Calculated properties

formula; space group; system; functional; E − E(Cc ordering) [meV atom⁻¹]
Hg3SeTe2; Cm; Imm2 order; GGA-PBEsol; 0.524